crystal  space group  case  functional  remark  result
Mn4As6S3  #160  -  LDA  doubtful: the average over energy may be far from the value at the Fermi level itself, and can even change the other way  DOS within ~0.4 eV of EF 0.359 states/eV per atom
In3CuPd4  #123  -  r2SCAN  -  cell parameter a 3.229 Å; length of lattice vector c 12.59 Å
Zn4Pd5Zr(110) surface  #123  8.5 Å thick  HSEsol  -  workfunction 4.4 eV
RuPSe  P21/c  (010) surface, 8.9 Å film  r2SCAN  doubtful  workfunction 4.8 eV
Ti4C3O(11-20) surface  #166  7.6 Å thick  PBEsol  -  DOS within ~0.2 eV of EF 0.361 states/eV per atom
AgMgCa4  #123  neutral interstitial silver, 24-atom host supercell  r2SCAN  -  DOS within ~0.4 eV of EF 0.801 states/eV per atom
Cu4Lu3YC4  #121  -  HSE06  -  formation energy from the elements -0.2 eV atom⁻¹
In2Sb2Se3Te3  #12  sheet, number of layers: 1  LDA  -  computed energy gap 0.0 eV
RbCl2F  P4/mmm  (110) surface, 8.4 Å film  r²SCAN+rVV10  -  ionisation energy 6.4 eV
Ga2NAs  #6  neutral antisite arsenic on the nitrogen sublattice (site 2 of 3), 24-atom host supercell  LDA  -  DOS within ~0.4 eV of EF 0.087 states/eV per atom
Al4PdPt3Ca2  #115  neutral platinum vacancy defect (4-fold site), 40 atoms per supercell, pure elements as reference  vdW-DF-cx  doubtful: it includes the strain energy of another functional's geometry  E_form 2.1 eV
GeI2  #186  sheet, 2L  rVV10  -  me* 0.22 m0